First-principles data

* Cl impurity in the coherent twin boundary (Σ3 [1-10](111) symmetric tilt) of FCC Ir, taking the place of iridium atoms, 5.21 solute atoms per square nanometre: r2SCAN + Landauer transport (remark: this method missed its lab check on pure metals' clean boundaries; the solute changed the boundary's structure; may not be converged) solute contribution to the specific grain boundary resistance 0.753 fΩ m², specific resistance 0.851 fΩ m², average reflection probability R 61.7 %, areal Landauer conductance 0.7249 ×10¹⁵ S/m²
* CH2CNHCH(ads) → CH2CNHC(ads) + H(ads) on CoSi(100) with mixed Co/Si termination: harmonic transition-state theory on RPBE//rev-vdW-DF2 lg(k_fwd/s⁻¹) at 200 °C 2.8, lg(k_fwd/s⁻¹) at 300 °C 4.6, lg(k_fwd/s⁻¹) at 400 °C 5.8, common logarithm of the rate constant of the back reaction in s⁻¹ per site, at 300 °C and unit coverages 10.5
* insertion reaction SiF4 + SiH2 → SiH2FSiF3 in the gas phase: r2SCAN-D4//ωB97X-D3(BJ) (remark: the same calculation in ωB97M-V missed its lab check on activation energies) activation enthalpy ΔH‡ at 298 K for the singlet pathway from isolated reactants -6.8 kJ mol⁻¹
* ZB GaAs, Ir(i), net magnetization 2 μB (q = +1), 1 μB (q = 0), metastable geometry for q = +1: HISS (remark: the spin is unsure; such barriers missed their lab check, and real ones can be far lower) ΔE_b for h⁺ capture (Marcus), initial charge state 0 0.03 eV
* monoclinic HfO2 [P21/c], P on Hf's site, net spin 0 μB at charge +1 and 1 μB at charge 0, in a metastable form at charge +1: HISS (remark: one charge is never the lowest (negative U); such values missed their lab check) Franck–Condon relaxation energy in charge state +1 after a vertical transition from charge state 0 3.19 eV
* clean (111) surface of rhodium, C atom (bonded to O and S) of intact adsorbed COS, adsorbed at an areal density of 1.01/nm²: r2SCAN ΔSCF on r2SCAN+rVV10 geometries (remark: not checked against measurements; at best metastable, as a reacted form is lower) C 1s BE shift (adsorbate-free surface WF added, ref. C bound to O and S in COS gas) -3.56 eV, initial-state part of the C 1s shift (relative to C bonded to O and S in gaseous COS, after adding the adsorbate-free surface's work function) 0.88 eV, final-state (screening) part of the C 1s shift (relative to C bonded to O and S in gaseous COS, after adding the adsorbate-free surface's work function) -4.44 eV
* a-Ta2O5 with a surface OH coverage of 4.7 per nm², reaction Si(nPr)(OMe)3 → Si(nPr)(OMe)2* + OMe* (Si(nPr)(OMe)3 = trimethoxy(propyl)silane), 1.27 nm² slab cell, gas phase at 10 Pa: transition-state theory on r2SCAN+rVV10 (remark: this method missed its lab check on sticking probabilities; one patch of a glass that a learned potential made; the product can fall back, so it assumes a further step that takes 1 s; the slab has a lower form) log10 of the net rate per site in s⁻¹ at 150 °C, ignoring competing reactions -0.3, log10 of the net rate per site in s⁻¹ at 250 °C, ignoring competing reactions -2.9, log10 of the net rate per site in s⁻¹ at 350 °C, ignoring competing reactions -5.1, log10 of the net rate per site in s⁻¹ at 450 °C, ignoring competing reactions -6.7
* AlCl3 adsorbed on amorphous Al2O3 with 7.2 F per nm², molecularly adsorbed at 0.90 per nm²: r2SCAN+rVV10 (remark: one small patch, and a learned potential made the glass; the surface is metastable, as it has a lower form; a bond of the surface opens) E_def(surface) 1.02 eV, deformation energy of the adsorbate 0.75 eV, interaction energy of the deformed adsorbate and surface -3.74 eV, nonlocal dispersion contribution to the adsorption energy -0.27 eV, change in zero-point energy upon adsorption 0.04 eV, highest harmonic wavenumber of the adsorbate 620 cm-1
* diamond cubic Si, Vac(Si)-B(Si), charge +1, C3v symmetry, local vibrational mode: the only one, 2-fold degenerate: RPBE at r2SCAN's lattice harmonic vibrational frequency (64-site supercell, single k-point) 690 cm-1
* the gas-phase dissociation In(NHMe) → In + NHMe: r2SCAN-D4//ωB97X-D3(BJ) (remark: not checked against measurements) ΔE_diss(0 K) 2.56 eV
* bare ruthenium(0001), reaction MoCl5 → MoCl5* (between the inhibitors) at a full inhibitor layer of butanal (bound by butanal → C4H7O* + ½ H2; 3.8 per nm²), 1.57 nm² slab cell, gas phase at 10 Pa: transition-state theory on optB88-vdW//r2SCAN+rVV10 (remark: not checked against measurements; from a constrained structure, not a true saddle; the adsorbed precursor is ionized, so this holds only at about one per cell; the product can fall back, so it assumes a further step that takes 1 s; the top may be a constrained point on the way into the layer; with estimated vibrations) log10 of the net rate per site in s⁻¹ at 250 °C, ignoring competing reactions 3.7, log10 of the net rate per site in s⁻¹ at 400 °C, ignoring competing reactions -0.2, log10 of the net rate per site in s⁻¹ at 550 °C, ignoring competing reactions -2.7
* gaseous GaCpCl2, name: dichloro(cyclopentadienyl)gallium: binary-encounter-Bethe (BEB) theory on Hartree-Fock orbitals with an ωB97M-V threshold (remark: not checked against measurements) maximum of the total ionization cross section σ_ion(E) for electron collisions 18.9 Å², electron energy at the peak of the ionisation cross section 74 eV
* monoclinic TaS3, DFT-r2SCAN optimised structure, b_0 < a_0 < c_0: LAK (remark: without dispersion, so weakly bound layers or chains may lie too far apart) mean Fermi velocity v_F 5.72 ×10⁵ m/s
* loss of one H atom from adsorbed SiHI3 to the surface, forming SiI3* and H*, on Si-terminated TaSi2(10-12): r2SCAN+rVV10//rev-vdW-DF2 (remark: not checked against measurements) ΔE_r (each adsorbed species calculated separately) -1.25 eV
* gas-phase reaction SnH3(OiPr) → SnH2(OiPr) + H: a collision-limit estimate on r2SCAN-D4//PBE0-D3(BJ) (remark: not checked against measurements) upper-bound log10 k(p→∞) at 200 °C, with k in s⁻¹ -15.7, upper-bound log10 k(p→∞) at 300 °C, with k in s⁻¹ -10.0, upper-bound log10 k(p→∞) at 400 °C, with k in s⁻¹ -6.0
* atomic Mo adsorbed on Si-terminated hexagonal MoSi2(10-11): r2SCAN+rVV10//rev-vdW-DF2 (remark: the same calculation in rev-vdW-DF2 missed its lab check) formation energy, Mo(s) reference 1.18 eV
* ordered Hf0.5Zr0.5O2 [Cmmm], Ta(Hf): r2SCAN with HSE06 band edges (remark: such peaks were too low in GaN; this method missed its lab check on levels) PL band maximum ħω_max for radiative capture of a VBM hole in charge state 0 3.36 eV
* Ta [Im-3m], one-dimensional strain normal to (111), laterally clamped: r2SCAN meta-GGA volume change at 1.2% tensile strain 1.2 %, volume change at 3% tensile strain 3.0 %, volume change at 6% tensile strain 6.0 %, volume change at 9% tensile strain 9.0 %, volume change at 12% tensile strain 12.0 %, volume change at 15% tensile strain 15.0 %
* bare molybdenum(110), reaction [C4H9S]* + MoCp2H2 → H* + [C4H9S]MoH(C5H5)2 (MoCp2H2 = bis(cyclopentadienyl)dihydridomolybdenum) at a full inhibitor layer of butanethiol (bound by BuSH → C4H9S* + ½ H2; 5.9 per nm²), 1.54 nm² slab cell, gas phase at 10 Pa: transition-state theory on optB88-vdW//r2SCAN+rVV10 (remark: not checked against measurements; a higher saddle may lie on the way; from a constrained structure, not a true saddle; other bonds change too; the top may be a constrained point on the way into the layer; with estimated vibrations) log10 of the net rate per site in s⁻¹ at 150 °C, ignoring competing reactions -59.7, log10 of the net rate per site in s⁻¹ at 250 °C, ignoring competing reactions -48.5, log10 of the net rate per site in s⁻¹ at 350 °C, ignoring competing reactions -40.9
* one added water molecule (whole or as two hydroxyls) in amorphous In-Ga oxide (In:Ga = 1:2), at a site beside a void where it rests at charge 0 as two hydroxyls, with O bonded to Ga at 1.85 Å, Ga at 1.87 Å, and O bonded to In at 2.18 Å, In at 2.22 Å, Ga at 2.25 Å, Fermi level at the conduction band minimum, against water vapour: DD-PBE0 (remark: a learned potential made the glass; not checked against measurements, and a related check on crystals missed; without dispersion; one site in one model) defect formation energy E^f[X^q] for q = 0 -0.18 eV
* β-Si3N4(0001) (6.0 NH2/nm², 6.0 NH/nm²), C atom (bonded to H and 2 C; one of 3 alike) of intact adsorbed MgCp2, adsorbed at an areal density of 0.67/nm²: r2SCAN+rVV10 (remark: partly dissociated, with a bond stretched by over 18%) carbon–hydrogen bond length 1.08 Å, r(C-C) 1.41 Å, height above the topmost non-hydrogen atom of the adsorbate-free surface 2.5 Å
* breaking of the Si-O bond in a cluster model of SiO2, Si(OSiH3)2F-OSiH3, on reaction with H3PO4 in the aqueous phase, associative pathway, 3 additional explicit waters, etchant concentration 1 mol/L: LC-ωPBE-D3(BJ)/SMD//B3LYP-D4 (remark: this method missed its lab check) maximum Gibbs energy rise from the reactants or any minimum to a later transition state at 25 °C 56.7 kJ mol⁻¹, log10(k_Eyring/s⁻¹) per bond at 25 °C with 1 mol/L etchant 2.9
* otherwise H-covered 3C-SiC(001)-2×1, band of the bend of SiH bonded to two C and Si (the higher in wavenumber of 2 such; one mode per cell) at the reacting site before the step C2H2(g) → C2H2* (at the two atoms of one dimer (bare Si and bare Si)), 1.5 nm² cell: DFT (PBEsol) (remark: less sure, as it couples to atoms that were held) ω_harm 695 cm-1
* amorphous In-Zn oxide (In:Zn = 1:3), Zn atom (bonded to 4 O at 1.95 to 2.02 Å) (the lower in coupling of 2 such), defect-free, quenched sample 2: r2SCAN with semicore states (remark: such values missed their lab check; a learned potential made the glass) electric quadrupole interaction constant C_Q(⁶⁷Zn) -15.3 MHz
* ZnInGaO4 [R3m], N(O), ordered approximation, O position with 3 Ga + 1 Zn in the first coordination shell, net defect charge -1: r2SCAN meta-GGA off-center displacement of N 0.14 Å
* amorphous InGaZnO_x (In/Ga/Zn molar ratio 5/1/6), H atom (neighbours Zn at 1.65 Å (which has 4 O), In at 1.89 Å (5 O); nearest O at 2.55 and 2.68 Å) at an O vacancy holding two H (charge +2; as one H on metal and a hydroxyl; the missing O was bonded to 1 In and 3 Zn; nearest metals Zn at 1.8 Å, In at 2.0 Å, Zn at 2.4 Å, Zn at 2.4 Å and In at 3.6 Å): r2SCAN meta-GGA (remark: such values missed their lab check, which had only other elements; a learned potential made the glass; includes a lasting rearrangement of the glass) ²H quadrupole coupling constant C_Q 0.055 MHz, quadrupolar asymmetry 0.58
* substitutional Re at the Zr site in a freestanding β-ZrNCl monolayer: r2SCAN+rVV10 (remark: depends on the cell's size; such values missed their lab check) (0/+) thermodynamic transition level above the valence band edge 1.77 eV, (0/+) thermodynamic transition level below the conduction band edge 0.42 eV, Fermi-level position of the +1/0 charge-state transition, with the vacuum level as zero -5.18 eV, (-/0) thermodynamic transition level above the valence band edge 2.30 eV, (-/0) thermodynamic transition level below the conduction band edge -0.11 eV, Fermi-level position of the 0/-1 charge-state transition, with the vacuum level as zero -4.64 eV
* the gas-phase dissociative electron attachment e⁻ + SnCl(OEt) → SnCl⁻ + OEt: B2GP-PLYP-D3(BJ)//ωB97X-D3(BJ) (remark: not checked against measurements; a structure keeps a stray imaginary mode) E_th (thermochemical, 0 K) 2.22 eV
* wurtzite GaN, Cu(i): HSE06 hybrid DFT (remark: a lower state may be missing; this method missed its lab check) maximum stable charge state 1 e, lower end of the stable charge-state range 0.00 e
* Ni–Kr pair (neutral atoms, isolated), lowest electronic state found, head-on collision, vs. center-of-mass energy: scalar-relativistic ωB97M-V (remark: not checked against measurements) internuclear separation at closest approach for E = 1000 eV 0.582 Å, internuclear separation at closest approach for E = 3000 eV 0.4042 Å
* the product complex of the gas-phase ligand exchange NbCl5 + AlI3 → NbCl4I + AlClI2, singlet: r2SCAN-D4//ωB97X-D3(BJ) (remark: not checked against measurements) enthalpy relative to the separated reactants at 298 K -83.4 kJ mol⁻¹
* gaseous TiOI⁺, singlet, cation of: iodooxotitanium: ωB97X-D3(BJ) interatomic distance d(Ti-O) 1.546 Å, interatomic distance d(Ti-I) 2.460 Å, angle I-Ti-O 110 deg